HfZrO4 (Pmn21) / MACE-MPA-0 (machine-learned potential) / formation energy referenced to the Pnma phases of HfO2 and ZrO2 -0.590 meV atom⁻¹